We ran r2SCAN+rVV10, with faces that a learned potential relaxed and DFT didn't on Ga2Te5 (I4/m) and found that its energy of formation of a 5 nm nanocrystal based on surface slabs optimised with an ML potential instead of DFT is -0.191 eV atom⁻¹.

When monoclinic actinium oxide (No. 11) is calculated with r2SCAN+rVV10, the magnetization M is 0.0 Bohr magnetons per atom.

When AlSiNTe2 (P3m1) is calculated with r2SCAN+rVV10, the formation energy per atom is -0.3 eV atom⁻¹.

When the (001) surface of ThZrBi (P4/nmm) is calculated with r2SCAN+rVV10, the WF is 2.6 eV.

When orthorhombic CsY₂CuSe₄ (No. 63) is calculated with an optimally tuned hybrid with spin-orbit coupling, the theoretical E_gap is 2.3 eV.

When cubic carbon (No. 227) is calculated with HSE06 with spin-orbit coupling where it matters, over all directions, the effective mass of electrons is 0.38 m_0. When it is measured, the electron mass is 0.386 m_e (diamond, single crystal, conductivity, time-resolved cyclotron resonance).

We ran r2SCAN+rVV10 on rhombohedral ordered ZrSe₀.₅S₁.₅ (No. 166) and found that its elastic shear modulus is 30 GPa and its Young modulus is 74 GPa.

We ran r2SCAN+rVV10 on the (331) surface of TlInCl2 (Fm-3m) and found that its surface energy is 0.3 J m⁻².

When the (111) surface of CaGdPt2 (P4/mmm) is calculated with r2SCAN, the surface energy is 1.1 J m⁻².

We ran r2SCAN on rhombohedral MgAl₃₀O₄₅ (No. 146) and found that its magnetization M is 0.0 Bohr magnetons per atom.

When a (100)-oriented surface of tetragonal MnFeAs (slab: large) is calculated with RPBE, the energy of carbon adsorption with the revised Perdew–Burke–Ernzerhof (RPBE) functional is 2.06 eV, the energy of oxygen adsorption with the revised Perdew–Burke–Ernzerhof (RPBE) functional is -0.84 eV and the RPBE adsorption energy difference E_ads(C) − E_ads(O) is 2.90 eV.

When a (11-20)-oriented surface of hexagonal Co₄Zn₃Ga₇ (No. 194) is calculated with r2SCAN+rVV10, the WF is 4.2 eV.

When triclinic BeCd₇SnSi₇As₁₂P₄ (No. 1) is calculated with B3LYP, the volume per atom is 24 A^3/atom.

We ran r2SCAN on orthorhombic sodium metasilicate (No. 62) and found that its mass per unit volume is 2.65 g/cm^3, its energy relative to competing phases is -46 meV per atom and its cohesive energy per atom is 5.11 eV atom⁻¹. In experiments on Na2SiO3 (Cmc21), the density is 2.614 g/cm³.

When orthorhombic Cs₂PdTe₂ (No. 71) is calculated with r2SCAN+rVV10, the magnetization M is 0.0 Bohr magnetons per atom.

When monoclinic EuMg₃(BF₄)₈ (No. 12) is calculated with r2SCAN+rVV10, the elastic shear modulus is 13 GPa and the Young modulus is 31 GPa.

When trigonal RaCu₂GeSe₂S₂ (No. 152) is calculated with r2SCAN, the mass per unit volume is 5.61 g/cm^3, the energy relative to competing phases is 30 meV per atom and the cohesive energy per atom is 3.88 eV atom⁻¹.

When tetragonal Ca₅Pd₂Ga (No. 140) is calculated with r2SCAN, the mass per unit volume is 3.70 g/cm^3, the energy relative to competing phases is -9 meV per atom, the cohesive energy per atom is 3.24 eV atom⁻¹ and the Fermi-level density of states is 0.27 per eV per atom.

We ran r2SCAN on monoclinic Ti₈N₉ (No. 12) and found that its mass per unit volume is 5.06 g/cm^3, its cohesive energy per atom is 6.61 eV atom⁻¹ and its Fermi-level density of states is 0.28 per eV per atom.

We ran r2SCAN on a (10-10)-oriented surface of trigonal BaMg₂N₂ (No. 164) and found that its surface energy is 0.8 J m⁻².

We ran r2SCAN on rhombohedral HgZn₆Ge₇F₄₂ (No. 148) and found that its formation energy per atom is -2.6 eV atom⁻¹.

When monoclinic Ag₃AuIn₂(SO₄)₆ (No. 12) is calculated with r2SCANh, the formation energy per atom is -1.3 eV atom⁻¹.

We ran r2SCAN on BiSb3O6 (Pnma) and found that its volume per atom is 18 A^3/atom.

When rhombohedral Ta₄W₃C₆ (No. 146) is calculated with r2SCAN, the formation energy per atom is -0.3 eV atom⁻¹.